Formula & System & Theory & Remark & ΔE$_{ads}$, reactive, from the gas phase (exothermic < 0) [eV] \\
\hline
adsorption structure of Cl$_{2}$ on bare, non-hydroxylated m-HfO$_{2}$(001) & coverage 0.95 per nm², reacted: split into Cl (on Hf) and Cl (on O), 1 Cl-Cl bond opened & r²SCAN+rVV10 & not checked against measurements; the surface is metastable, as it has a lower form; other products may be lower & -2.40 \\
atomic N adsorbed on GaN(10-10), with one NH2 on each top Ga and one H on each top N & coverage 1.01 per nm², reacted: N2H2 (with NH2 from the surface, on Ga) & r²SCAN+rVV10 & not checked against measurements; other products may be lower & -2.56 \\